First-principles data

Formula & Space group & Functional & Result \\
\hline
CaCoGaSi & #63 & DFT (r2SCAN) & total magnetic moment per atom 0.00 μ_B/atom \\
Rb5NiO2 & Immm & DFT (r2SCAN) & ΔHf -0.72 eV atom⁻¹ \\